DFT results

[RPBE at r2SCAN's lattice] sinoite (disilicon dinitride oxide), complex of P at the Si position and P at the Si position, charge state -2, C1 symmetry: defect bond length d_P-N (shortest) = 1.545 Å